Simulation summary

formula & space group & case & method & remark & result \\
\hline
bare Cu(100) surface & - & reaction MoCl5 → MoCl4* + Cl* (dissociative adsorption), 1.01 nm² cell & RPBE//r2SCAN+rVV10 & r2SCAN+rVV10 missed its lab check on barriers; the saddle may be that of another motion & activation barrier (from the adsorbed state) 0.20 eV; transition-state energy (relative to the separated reactants) -1.30 eV; reverse barrier 0.31 eV \\
surface reaction CH$_{3}$C(O)CHC(CH$_{2}$)O_ads → CH$_{2}$C(O)CHC(CH$_{2}$)O_ads + H_ads on single-crystal Ir(100) & - & - & harmonic transition-state theory on r2SCAN+rVV10//rev-vdW-DF2 & the same calculation in rev-vdW-DF2 missed its lab check on barriers & log10 of the forward rate constant in s⁻¹ (200 °C) 8.6; log10 of the forward rate constant in s⁻¹ (300 °C) 9.4; log10 of the forward rate constant in s⁻¹ (400 °C) 10.0; log10 of the backward rate constant in s⁻¹ (300 °C, per site at unit coverages) 3.0 \\
4H-SiC & - & O$_{i}$-P$_{C}$, 4H polytype, charge 0, spin 1/2, on the quasi-cubic site of C, about C1 symmetry, nucleus: Si with 4 C at 1.91 to 1.93 Å, 3.18 Å from the atom with the most spin & HSE06 & this charge is never the stable one; probably depends on the cell's size; sensitive to the k-mesh & net spin on the atom (in its Voronoi cell) 0.010 electrons; net s spin on the atom (in its PAW sphere) 0.005 electrons; net p spin on the atom (in its PAW sphere) 0.001 electrons; net d spin on the atom (in its PAW sphere) 0.001 electrons \\
oxygen-vacancy–nitrogen complex near the interface of an amorphous SiO$_{2}$ film on amorphous InGaZnO$_{4}$ & - & 0.8 Å into the amorphous InGaZnO4 from interface 1 & r2SCAN & one site in one model; the glass itself may hold the carrier; includes a wider rearrangement of the stack; an unsure charge correction; the same calculation in HSE06 missed its lab check & transition level above valence band of amorphous InGaZnO4 (+5/0) 1.30 eV; transition level above valence band of amorphous InGaZnO4 (+5/-1) 1.31 eV \\
wurtzite GaN & P63mc & B on Ga's site next to Mn on Ga's site, charge -1, spin 5/2, about C1 symmetry & DD-PBE0 on HSE06 geometries & - & net spin on all the B atoms 0.01 electrons; net spin on all the Ga atoms 0.11 electrons; net spin on all the Mn atoms 4.54 electrons; net spin on all the N atoms 0.34 electrons \\
Ru(10$\bar{1}$0) slab, initially bare, with F surface coverage of 4.4 atoms per square nanometre & - & reaction HF(g) → F(surface) + 1/2 H2(g), 0.92 nm² cell & rev-vdW-DF2//r2SCAN+rVV10 & r2SCAN+rVV10 missed its lab check; its electronic state is in doubt; r2SCAN+rVV10's magnetism here may be an artefact & mean reaction energy (from zero up to this coverage) -0.64 eV \\
a-InGaO (In:Ga = 3:1) & - & O atom (bonded to 4 In; 2.28 Å from the defect) at interstitial H (charge -1; as H on metal; nearest metals In at 1.7 Å, In at 2.0 Å, In at 3.0 Å, In at 3.3 Å and In at 3.4 Å) & LAK on r2SCAN geometries & such values missed their lab check; a learned potential made the glass; usually not the lowest form at this charge & quadrupole coupling C_Q of ¹⁷O -1.99 MHz \\
hydroxylated monoclinic HfO2(-111), with 2.3 terminal OH and 2.3 bridging OH per nm² & - & C atom (bonded to O and 3 C; one of 4 alike) of intact adsorbed Hf(OtBu)4, coverage 0.57 per nm² & r2SCAN ΔSCF on r2SCAN+rVV10 geometries & its lab check passed, but had no case like this & core-level C 1s binding energy (from the vacuum level of the adsorbate-free surface, calibrated to one measured line) 291.42 eV \\
hexagonal La2O3 & P-3m1 & Hf on La's site next to interstitial O, charge +2, spin 1/2, about C1 symmetry, nucleus: O with 1 Hf at 2.05 Å and 3 La at 2.43 to 3.03 Å, 2.43 Å from the atom with the most spin & r2SCAN on HSE06 geometries & in a test radical the isotropic part was over 25% off the all-electron value & isotropic ¹⁷O hyperfine coupling a -55.5 MHz; axial ¹⁷O hyperfine coupling b (A∥ = a + 2b) -44.0 MHz \\
α-cristobalite SiO$_{2}$(101) surface with 4.9 single silanol groups per nm² & - & band of the antisymmetric Si-O stretch of O bonded to two Si (one mode per cell) at the reacting site before the step O-SiMe3* + MgCp2 → O-Mg(C5H5)* + Si(C5H5)Me3 (earlier: SiMe3(NMe2) binds at O-H and loses NMe2 as HNMe2), 1.6 nm² cell & rev-vdW-DF2 & not checked against measurements & infrared intensity (per cell, field normal to the surface) 310 km/mol \\
amorphous InGaZnO4 of low density (5.53 g/cm³) & - & Zn atom (bonded to 4 O; to 5 O without the defect; 2.76 Å from the defect) at interstitial H (charge +1; as a hydroxyl; nearest metals Zn at 2.4 Å, Ga at 2.7 Å, Zn at 2.8 Å, Ga at 2.8 Å and Zn at 2.9 Å) & r2SCAN & not checked against measurements; a learned potential made the glass; without the cell's charged background, about 0.2 eV higher per unit of positive charge; with the core hole its sign may differ & initial-state Zn 1s binding-energy shift (relative to its element's mean in the defect-free film) 0.24 eV; initial-state Zn 1s binding-energy shift (relative to the same atom without the defect) 0.10 eV \\
bare Pt(111) & - & ordered monolayer of the carboxylic acid C12H24O3 (R-COOH → RCOO* + ½ H2, R = 11-hydroxyundecyl) & optB88-vdW on rev-vdW-DF2 geometries & not checked against measurements; a small difference, which magnifies errors & reaction energy per added molecule (on going from 3.75 to 4.28 per nm², negative if favourable) -2.0 eV; reaction energy per added molecule (on going from 4.28 to 5.00 per nm², negative if favourable) -1.6 eV \\